Rb3TeF (Pm-3m, No. 221) by r²SCAN+rVV10 -> enthalpy of formation -1.94 eV per atom
B33 TiNi (Cmcm) by r²SCAN -> enthalpy of formation -0.40 eV per atom; vs measured: TiNi (phase not stated): formation enthalpy = -15.9 kcal/mol (298 K)
ThZnAsN (Pmmn, No. 59) by r²SCAN -> enthalpy of formation -1.24 eV per atom
BaIrGe (P4/nmm) by r²SCAN -> enthalpy of formation -0.68 eV per atom
SrH2Te2O8 (P2_1/c, No. 14) by r²SCAN -> enthalpy of formation -1.45 eV per atom
FrLi2Al6Sb3Te6 (P-4m2, No. 115) by r²SCAN+D4 -> enthalpy of formation -0.64 eV per atom
Ti6PtCd (Pm-3, No. 200) by r²SCAN -> enthalpy of formation -0.33 eV per atom
Zr7Pb2C6 (P-3m1, No. 164) by r²SCAN -> enthalpy of formation -0.85 eV per atom